Within DFT-r2SCAN, Sn segregated at the Σ5 (210)[001] symmetric tilt grain boundary in bcc W (most open W substitutional site, solute coverage 1/0.90 nm⁻²) (remark: this method missed its lab check) is found to have an energy of the segregated solute minus that of the solute on a substitutional site in bulk W of -1.30 eV.
A substrate-free layer, 1.05 nm thick, parallel to the (112̄0) plane of Pd₂Al₃ (P3̄m1) (5-layer slab) was studied in RPBE on rescaled r2SCAN geometries (remark: this method missed its lab check on elements' work functions), where its work function equals 4.57 eV.
Within ωB97M-V with measured sublimation enthalpies and rev-vdW-DF2's formation energy of the solid, the reaction 2 Ta(CH3)3Cl2(g) + 13/4 [AlH(CH3)2]2(g) → Ta2Al(s) + 3/2 Al(CH3)3(g) + 4 Al(CH3)2Cl(g) + 13/2 CH4(g) (remark: this method missed its lab check) is found to have a ΔH(298 K) of reaction of -6.15 eV.
Within DFT-r2SCAN, I trapped at a vacancy of Ni in Ni3Al (Pm-3m) (I next to 11 Ni and 1 Al, one Al atom moved from its own site to a site of Ni, including the vacancy's formation, I taken from HI with release of H2, removed Ni referred to the pure element) (remark: not checked against measurements; run without spin, though r2SCAN would give the crystal moments) is found to have a heat of solution without zero-point correction of 3.14 eV and a dissolution energy including zero-point vibrational energy of 3.16 eV.
SiH* → H* + Si* on Co/Si-terminated CoSi₂(110) was studied in rev-vdW-DF2, where its transition-state Si–H bond length for the bond being broken equals 2.20 angstrom, its imaginary frequency of the transition state (magnitude, rigid slab) equals 444 cm^-1, its net adsorbate charge at the transition state from Bader analysis equals 0.19 e and its ZPE correction to the forward barrier equals -0.06 eV.
Within transition-state theory on RPBE//r2SCAN+rVV10, the etch step Cl2(g) → Cl (on the site's neighbour Si) + Cl (on the site's own Si), with the surface's Si-Si parted (the first reaction of Cl2 near the Si-Si back bond of (*O)(*Si)(*SiCl)SiCl; O inserted in one of its back bonds) on Si(100)-(2×1), with one Cl on each dimer atom (1.18 nm² cell) (remark: r2SCAN+rVV10 missed its lab check on barriers; another bond may react more easily) is found to have a log₁₀[r(1 Torr, 25 °C)/s⁻¹] for reaction from the gas phase (r per free site) of -18.1, a log₁₀[r(1 Torr, 250 °C)/s⁻¹] for reaction from the gas phase (r per free site) of -9.2 and a log₁₀[r(1 Torr, 600 °C)/s⁻¹] for reaction from the gas phase (r per free site) of -4.4.
Within HSE06 ΔSCF on r2SCAN+rVV10 geometries, a surface Al atom (bonded to 4 O, and to N of the adsorbate; 1.7 Å below the adsorbate-free surface's top heavy atom) beside intact adsorbed ZrCp(NMe2)3 on amorphous Al₂O₃ with 7.2 OH groups/nm² (adsorption density 0.45 nm⁻²) (remark: its lab check passed, but had no case like this; one small patch, and a learned potential made the glass; the surface is metastable, as it has a lower form; at best metastable, as a reacted form is lower; a bond of the surface opens) is found to have an Al 2p3/2 core-level shift with respect to the substrate line of 0.31 eV.
Within DFT-r2SCAN, an In atom (bonded to 6 O; 3.97 Å from the defect) at interstitial H (charge +1; as a hydroxyl; nearest metals In at 2.6 Å, In at 2.7 Å, In at 2.7 Å, In at 3.0 Å and In at 3.1 Å) in amorphous InGaZnO_x (In/Ga/Zn molar ratio 4/1/1) (remark: not checked against measurements; a learned potential made the glass; without the cell's charged background, about 0.2 eV higher per unit of positive charge; with the core hole its sign may differ) is found to have an In 1s XPS binding energy shift (initial-state approximation) referenced to the mean of all In sites in the defect-free film of 0.07 eV and an In 1s BE shift (initial state only, same atom, defective minus pristine) of -0.01 eV.
Within ωB97M-V/SMD//B3LYP-D4, the aqueous cleavage of the Ti-N bond of TiF3-NHTi(OH)3 (a cluster model of the oxidised surface of a nitride of Ti) by HO2⁻ (keeping its O-O bond) (3 further explicit waters, etchant at 1 mol/L, a path on which the metal first binds the new group) (remark: this method missed its lab check; the metal has fewer neighbors than in many solids, so may react far more easily than its film; the metal may hold too few waters; ωB97M-V's barriers on metals are below measured ones; forms with a further bridge, which can be much lower, were left out) is found to have a largest free energy barrier at 25 °C measured from the reactants or any preceding minimum of 33.8 kJ mol⁻¹ and a base-10 logarithm of the per-bond Eyring rate in s⁻¹ at 25 °C and an etchant concentration of 1 mol L⁻¹ of 6.9.
the reaction NH₂OH + SiH(OH)₂(SiH₃) → SiH(OH)₂(ONH₂) + SiH₄ in aqueous solution (pure water as a continuum only, non-dissociated solutes at 1 mol/L) was studied in PBE0-D3(BJ)/SMD//B3LYP-D4 (remark: checked against only a few measurements), where its ΔrG(25 °C) equals -97.7 kJ mol⁻¹.
An O atom (of a hydroxyl; neighbours Ga at 1.93 Å (which has 4 O), Ga at 2.03 Å (5 O), In at 2.46 Å (6 O); H at 0.997 Å; 1.0 Å from the defect) at interstitial H (charge +1; as a hydroxyl; nearest metals Ga at 2.5 Å, In at 2.6 Å, Ga at 2.6 Å, Ga at 2.7 Å and In at 2.8 Å) in amorphous indium gallium oxide with an atomic In:Ga ratio of 1:5 (spectral broadening 1 eV, measured ZnO peak used as the energy calibration standard) was studied in r2SCAN with a full core hole (remark: such values missed their lab check; a learned potential made the glass), where its oxygen K-edge photoabsorption onset (defined by σ reaching 0.25 Mb) equals 534.13 eV, its center of gravity of the O K-edge absorption from 528 to 548 eV equals 539.63 eV, its E_peak (O K-edge XAS, peak 1 of 2) equals 535.8 eV and its energy of the 2nd of 2 maxima in the oxygen K-edge X-ray absorption spectrum equals 538.2 eV.
Within DFT-r2SCAN, NiAl₃ (Pnma) (D0_11 (Fe3C-type), axes ordered c < a < b, [100] tensile loading, lateral stresses relaxed to zero) is found to have a minimum acoustic wave modulus ρv_min² (10% strain in tension) of 17.0 GPa.
Within rev-vdW-DF2, SiH₂Cl₂* → SiH₂Cl* + Cl* over Si-terminated Mo₃Si(110) in the presence of 3.7 N(CH₃)₂ per nm² (supercell area of 1.35 nm²) (remark: the layer rearranges into a higher form than its reference, and a lower one may exist; the search may have missed a lower arrangement of the layer) is found to have a transition-state Si–Cl bond length for the bond being broken of 2.72 angstrom, an imaginary frequency of the transition state (magnitude, rigid slab) of 79 cm^-1, a net adsorbate charge at the transition state from Bader analysis of -0.95 e and a ZPE correction to the forward barrier of -0.02 eV.
The nitrogen–sulfur complex (NO–SO) in β-Ga₂O₃ (C2/m) (charge state +3, at the O site coordinated by 3 Ga at 1.84–1.94 Å) was studied in DFT-r2SCAN (remark: such values missed their lab check), where its initial-state O 1s BE shift vs. pristine bulk (one atom at 4.1 Å from the defect center, lower-valued of 2 distinct environments there) equals 1.12 eV and its initial-state O 1s core-level binding energy shift relative to the pristine crystal for an atom 4.1 Å from the defect center (higher value of 2 inequivalent site types at that distance) equals 1.49 eV.
Bromine trapped by the carbon vacancy in TaC (Fm3̄m) was studied in RPBE on rescaled r2SCAN geometries (remark: not checked against measurements; the small cell strains the interstitial, raising its energy), where its log10 of the vacancy-to-host-atom ratio at which half of the bromine is trapped at 100 °C equals -70.1, its log10 of the vacancy-to-host-atom ratio at which half of the bromine is trapped at 400 °C equals -38.5 and its log10 of the vacancy-to-host-atom ratio at which half of the bromine is trapped at 800 °C equals -23.9.
Within DFT-HSE06, O-site vacancy in the amorphous phase of In₂O₃ (remark: a learned potential made the glass; not checked against measurements; some of HISS's saddles weren't converged) is found to have a sample-to-sample standard deviation of the long-range migration barrier out of the deepest site, charge state +2 of 0.18 eV.
Within r2SCAN on r2SCAN+rVV10 geometries, Re-doped 2H-MoTe₂ (P63/mmc, 12.5% of Mo sites substituted, 1.6×10²¹ cm⁻³) (bulk, neutral dopants in a periodic supercell, pristine r2SCAN+rVV10 lattice constants, C2v site symmetry, SOC neglected) (remark: not checked against measurements; another form is close in energy, and other methods may prefer it; the conduction band edge is ill-defined) is found to have a doping-induced shift of the lowest level of the split conduction band edge (minority spin) of -0.159 eV, a share of the minority-spin CBM spectral weight carried by the lowest split level of 34 %, a change in energy with doping of the next-to-lowest level split from the bottom of the conduction band, for minority spin of 0.011 eV and a minority-spin spectral weight of the second-lowest level of the split conduction band edge of 53 %.
Within DFT-HSE06, a regular Si-Si bond with added H and Cl near the interface of SiO2 on Si0.75Ge0.25(001) strained to Si (in the Si₀.₇₅Ge₀.₂₅, 1.6 Å away from interface 1) (remark: one site in one model) is found to have a total spin moment in charge state 0 of 0.00 μB.
Within CCSD(T) with measured sublimation enthalpies, the reaction Ru(acac)2(CO)2(g) + 11 CH3CH2OH(g) → Ru(s) + 11 CH3CHO(g) + 6 C2H4(g) + 6 H2O(g) (acac: acetylacetonate) is found to have a ΔH(298 K) of reaction of 7.50 eV.
Within ωB97M-V//ωB97X-D3(BJ), the gas-phase dissociation MgCp(NEt2)⁻ → Mg(NEt2)⁻ + Cp (remark: not checked against measurements; the ion is at best metastable) is found to have an energy change on dissociation at 0 K of 2.37 eV.
Within DD-RSH-CAM, an antimony atom occupying a magnesium lattice site (SbMg) in MgAl₂O₄ spinel (Fd3̄m) (remark: the host's gap may be too wide) is found to have an ε(+3/+2) − Ev of 4.00 eV, an Ec − ε(+3/+2) of 5.24 eV, an ε(+2/+1) − Ev of 4.33 eV, an Ec − ε(+2/+1) of 4.91 eV, an ε(+1/0) − Ev of 6.69 eV and an Ec − ε(+1/0) of 2.55 eV.
Within one-shot HSE06 on r2SCAN+rVV10 orbitals and geometries, an m-ZrO₂ (1̄11) slab in vacuum (P21/c, 6 cation layers) (bare slab, 2 Lu_Zr + 1 V_O per 44 Å² cell, Lu in the topmost cation layer) (remark: not checked against measurements) is found to have a ΔE_sol for host + bixbyite Lu₂O₃ → Lu-doped host + monoclinic ZrO₂ of -0.091 eV per Lu.
A fluorine atom occupying a nitrogen lattice site (FN) in GaN (charge 0, C1 symmetry, local vibrational mode: the only one, in a phonon gap) was studied in PBEsol at r2SCAN's lattice (remark: its lab check passed, but had no case like this), where its ν_harm equals 401 cm^-1.
splitting of BHOC(CH₃)(CHC(CH₃)(O))* on Pt(111) into co-product adsorbates acetylacetonate (acac*) and BH* (acac: acetylacetonate) was studied in harmonic transition-state theory on optB88-vdW//rev-vdW-DF2 (remark: the same calculation in rev-vdW-DF2 missed its lab check on barriers), where its log10 k_fwd (s⁻¹) at 200 °C equals 1.6, its log10 k_fwd (s⁻¹) at 300 °C equals 3.6, its log10 k_fwd (s⁻¹) at 400 °C equals 5.0 and its log10 of the reverse rate constant in s⁻¹ at 300 °C, per site at unit coverages equals 8.0.